DFT (r2SCAN) gives orthorhombic Br2 I3 Na1 Sn2 (Cmcm) a rigidity modulus of 5 GPa and an elastic modulus of 13 GPa.